Calculated properties

formula; symmetry; theory; result
AuCoSr₂P; P4/mmm, No. 123; PET-OMat-S (machine-learned potential); "C44 1.24 GPa; Poisson's ratio νH in the Hill approximation 0.353"
ZnLaMg₂P₃; P6₃/mmc, No. 194; PET-MAD-S 1.6 (machine-learned potential); "C44 30.17 GPa; Poisson's ratio νH in the Hill approximation 0.238; vL (polycrystal) 5.637 km/s; speed of sound (shear waves, polycrystal) 3.305 km/s; Debye temperature from elastic constants 384.8 K"
IrCdLiH₆; F4̄3m, No. 216; PBEsol; "C44 31.28 GPa; Poisson's ratio νH in the Hill approximation 0.314; vL (polycrystal) 3.944 km/s; speed of sound (shear waves, polycrystal) 2.053 km/s; Debye temperature from elastic constants 335.6 K"
SnMgAg₂Cl₆; R3, No. 146; PET-MAD-S 1.6 (machine-learned potential); "C44 10.60 GPa; Poisson's ratio νH in the Hill approximation 0.394; vL (polycrystal) 3.643 km/s; speed of sound (shear waves, polycrystal) 1.526 km/s; Debye temperature from elastic constants 176.4 K"
PbFe₅; P3̄m1, No. 164; PET-OMat-S (machine-learned potential); "C44 48.00 GPa; Poisson's ratio νH in the Hill approximation 0.331; vL (polycrystal) 4.107 km/s; speed of sound (shear waves, polycrystal) 2.064 km/s; Debye temperature from elastic constants 288.1 K"
GeGaSbSe; P3m1, No. 156; SevenNet-l3i5+D3(BJ) (machine-learned potential); "C44 12.80 GPa; Poisson's ratio νH in the Hill approximation 0.298"
AuPdSr₂N; P4/mmm, No. 123; HSE06; "C44 23.16 GPa; Poisson's ratio νH in the Hill approximation 0.267; vL (polycrystal) 3.898 km/s; speed of sound (shear waves, polycrystal) 2.199 km/s; Debye temperature from elastic constants 257.7 K"
In2GaAl2As5; I-4m2; PET-MAD-S 1.6 (machine-learned potential); "C44 43.93 GPa; Poisson's ratio νH in the Hill approximation 0.271; hardness (Vickers, empirical estimate) 5.058 GPa; vL (polycrystal) 4.693 km/s; speed of sound (shear waves, polycrystal) 2.632 km/s; Debye temperature from elastic constants 298.2 K"